hexagonal IrAl₃ (P6₃/mmc), free-standing wire, 0.95 nm across and running along [21̄1̄0],, 20-atom Al₁₅Ir₅ repeat unit, axial transport at 300 K
functional: r2SCAN
remark: not checked against measurements; another spin state competes
ballistic conductance: 4.14 G₀
ballistic conductance per cross-sectional area: 0.449 ×10¹⁵ S/m²
ratio to the bulk's ballistic conductance per area: 1.91
ratio to the bulk's conductivity (at the same constant relaxation time): 1.26

w-Zn₀.₆₇Mg₀.₃₃O with 4.17% Ga and 2.08% compensating vacancies on the cation sublattice, no applied stress, one quasirandom Zn₂₉Mg₁₆Ga₂O₄₈ supercell, single-domain homogeneous reversal by way of the h-BN-type structure
functional: HSE06 on r2SCAN+rVV10 geometries
calculated band gap (at the transition state): 3.2 eV